Computed values

| compound | symmetry | functional | result |
|---|---|---|---|
| Gd3NiPdAgIn3 | P-6 | DFT-r2SCAN | PDOS(E<sub>F</sub>) of gadolinium 5d orbitals per eV per atom of Gd 0.85; PDOS(E<sub>F</sub>) of gadolinium 4f orbitals per eV per atom of Gd 0.063; PDOS(E<sub>F</sub>) of nickel 3d orbitals per eV per atom of Ni 0.64; PDOS(E<sub>F</sub>) of palladium 4d orbitals per eV per atom of Pd 0.14; PDOS(E<sub>F</sub>) of silver 4d orbitals per eV per atom of Ag 0.053; PDOS(E<sub>F</sub>) of indium 5s orbitals per eV per atom of In 0.027 |
| CaNiP2 | I-4m2 | DFT-r2SCAN | PDOS(E<sub>F</sub>) of calcium 3d orbitals per eV per atom of Ca 0.26; PDOS(E<sub>F</sub>) of nickel 3d orbitals per eV per atom of Ni 0.70; PDOS(E<sub>F</sub>) of phosphorus 3p orbitals per eV per atom of P 0.46 |
| tetragonal La<sub>2</sub>Zn<sub>4</sub>GaGe<sub>3</sub> | P-4m2 | DFT-r2SCAN | PDOS(E<sub>F</sub>) of lanthanum 5d orbitals per eV per atom of La 0.30; PDOS(E<sub>F</sub>) of lanthanum 4f orbitals per eV per atom of La 0.081; PDOS(E<sub>F</sub>) of zinc 3d orbitals per eV per atom of Zn 0.006; PDOS(E<sub>F</sub>) of gallium 4s orbitals per eV per atom of Ga 0.039; PDOS(E<sub>F</sub>) of gallium 4p orbitals per eV per atom of Ga 0.24; PDOS(E<sub>F</sub>) of germanium 4s orbitals per eV per atom of Ge 0.030 |
| rhombohedral PdPt<sub>4</sub>Se<sub>8</sub> | R-3m | DFT-r2SCAN | PDOS(E<sub>F</sub>) of palladium 4d orbitals per eV per atom of Pd 0.48; PDOS(E<sub>F</sub>) of platinum 5d orbitals per eV per atom of Pt 0.11; PDOS(E<sub>F</sub>) of selenium 4p orbitals per eV per atom of Se 0.12 |
| Mg3GaSn2 | Cmmm | DFT-r2SCAN | PDOS(E<sub>F</sub>) of gallium 4s orbitals per eV per atom of Ga 0.088; PDOS(E<sub>F</sub>) of gallium 4p orbitals per eV per atom of Ga 0.39; PDOS(E<sub>F</sub>) of tin 5s orbitals per eV per atom of Sn 0.059; PDOS(E<sub>F</sub>) of tin 5p orbitals per eV per atom of Sn 0.46 |
| tetragonal MoCr<sub>4</sub> | I4/m | DFT-r2SCAN | PDOS(E<sub>F</sub>) of molybdenum 4d orbitals per eV per atom of Mo 0.18; PDOS(E<sub>F</sub>) of chromium 3d orbitals per eV per atom of Cr 0.17 |
| CaMgAuZn | F-43m | DFT-r2SCAN | PDOS(E<sub>F</sub>) of calcium 3d orbitals per eV per atom of Ca 0.74; PDOS(E<sub>F</sub>) of gold 5d orbitals per eV per atom of Au 0.053; PDOS(E<sub>F</sub>) of zinc 3d orbitals per eV per atom of Zn 0.004 |
| cubic NbMnRuGe | F-43m | DFT-r2SCAN | PDOS(E<sub>F</sub>) of niobium 4d orbitals per eV per atom of Nb 0.092; PDOS(E<sub>F</sub>) of manganese 3d orbitals per eV per atom of Mn 0.067; PDOS(E<sub>F</sub>) of ruthenium 4d orbitals per eV per atom of Ru 0.034; PDOS(E<sub>F</sub>) of germanium 4s orbitals per eV per atom of Ge 0.00; PDOS(E<sub>F</sub>) of germanium 4p orbitals per eV per atom of Ge 0.004 |
| hexagonal Sc<sub>2</sub>CrCo<sub>3</sub> | P6<sub>3</sub>/mmc | DFT-r2SCAN | PDOS(E<sub>F</sub>) of scandium 3d orbitals per eV per atom of Sc 0.61; PDOS(E<sub>F</sub>) of chromium 3d orbitals per eV per atom of Cr 0.75; PDOS(E<sub>F</sub>) of cobalt 3d orbitals per eV per atom of Co 0.65 |
| orthorhombic EuPtCd | Pnma | DFT-r2SCAN | PDOS(E<sub>F</sub>) of europium 5d orbitals per eV per atom of Eu 0.44; PDOS(E<sub>F</sub>) of europium 4f orbitals per eV per atom of Eu 0.62; PDOS(E<sub>F</sub>) of platinum 5d orbitals per eV per atom of Pt 0.14; PDOS(E<sub>F</sub>) of cadmium 4d orbitals per eV per atom of Cd 0.006 |
| orthorhombic MgAu<sub>3</sub>Sn | Pmmn | DFT-r2SCAN | PDOS(E<sub>F</sub>) of gold 5d orbitals per eV per atom of Au 0.076; PDOS(E<sub>F</sub>) of tin 5s orbitals per eV per atom of Sn 0.098; PDOS(E<sub>F</sub>) of tin 5p orbitals per eV per atom of Sn 0.52 |
| Pd8AsP2 | Cm | DFT-r2SCAN | PDOS(E<sub>F</sub>) of palladium 4d orbitals per eV per atom of Pd 0.28; PDOS(E<sub>F</sub>) of arsenic 4s orbitals per eV per atom of As 0.090; PDOS(E<sub>F</sub>) of arsenic 4p orbitals per eV per atom of As 0.56; PDOS(E<sub>F</sub>) of phosphorus 3p orbitals per eV per atom of P 0.34 |
| Ti3Pd2Al3 | Immm | DFT-r2SCAN | PDOS(E<sub>F</sub>) of titanium 3d orbitals per eV per atom of Ti 0.90; PDOS(E<sub>F</sub>) of palladium 4d orbitals per eV per atom of Pd 0.30; PDOS(E<sub>F</sub>) of aluminum 3p orbitals per eV per atom of Al 0.19 |
| ReB2-type ruthenium diboride | - | DFT-r2SCAN | PDOS(E<sub>F</sub>) of ruthenium 4d orbitals per eV per atom of Ru 0.73; PDOS(E<sub>F</sub>) of boron 2p orbitals per eV per atom of B 0.12 |
| hexagonal Hf<sub>9</sub>Re<sub>4</sub>B | P6<sub>3</sub>/mmc | DFT-r2SCAN | PDOS(E<sub>F</sub>) of hafnium 5d orbitals per eV per atom of Hf 0.54; PDOS(E<sub>F</sub>) of rhenium 5d orbitals per eV per atom of Re 0.43; PDOS(E<sub>F</sub>) of boron 2p orbitals per eV per atom of B 0.059 |
| Ca4LaPd5 | P4/mmm | DFT-r2SCAN | PDOS(E<sub>F</sub>) of calcium 3d orbitals per eV per atom of Ca 0.23; PDOS(E<sub>F</sub>) of lanthanum 5d orbitals per eV per atom of La 0.54; PDOS(E<sub>F</sub>) of lanthanum 4f orbitals per eV per atom of La 0.066; PDOS(E<sub>F</sub>) of palladium 4d orbitals per eV per atom of Pd 0.11 |